Computed values

Cs₂Na₂CeS₄ (C2/m); r2SCAN+rVV10; Na–S nearest-neighbor distance: 2.63 angstrom; Ce–S nearest-neighbor distance: 2.75 angstrom; Cs–S nearest-neighbor distance: 3.47 angstrom
NiRuRh₆ (P4/mmm); DFT-r2SCAN; Ni–Rh nearest-neighbor distance: 2.66 angstrom; Rh–Rh nearest-neighbor distance: 2.66 angstrom; Ru–Rh nearest-neighbor distance: 2.66 angstrom